Q: What does DFT (PBEsol) give for LaIr₂Al₂ [P4/nmm]?
A: The formation energy is -0.83 eV per atom.

Q: What does DFT (PBEsol) give for In substituting for Zn in ZnIr₂Te₄ [I4₁/amd] (1 in 4)?
A: The substitution energy is 0.53 eV.

Q: What does DFT (PBEsol) give for Ni substituting for Co in double perovskite Sr₂CoTeO₆ (1 in 4)?
A: The net spin moment of the cell is 11 μB and the largest spin moment on one atom is 2.526 μB.

Q: What does vdW-DF-C09 give for Ba₂ZrFeO₆ [Fm3̄m]?
A: The density of states within about 0.4 eV of the Fermi level is 0.320 states/eV per atom, the spin polarisation near the Fermi level is -95.53 % and the largest spin moment on one atom is 1.632 μB.

Task: estimate the TASK result for a neutral missing Se atom in Na₂FeSe₂ [Ibam] (30-atom cell) (remark: not the ground state).
Answer: net spin moment of the cell 22 μB and largest spin moment on one atom 3.442 μB

Task: estimate the PET-OMAD-S (machine-learned potential) result for ScHfAg(010) [Pnma] (9.5 Å film).
Answer: surface energy 1.70 J/m²

Task: estimate the PBEsol+DMFT result for V₂Mn₃Ru₃ [R3m].
Answer: largest lasting moment of a d shell in the paramagnet 3.488 μB and largest instantaneous moment of a d shell 3.676 μB

Q: What does HSE12s give for HgSb₂(110) [I4₁/amd] (4.1 Å film)?
A: The ionization potential is 4.49 eV.